Simulation summary

According to DFT-LDA, Sn2PbCdTe4 in #65 (remark: doubtful: it includes the strain energy of another functional's geometry) has an excess enthalpy over a mechanical mixture of Cmmm Pb3CdTe4 and Cmmm Sn3CdTe4 of -5.924 meV/atom.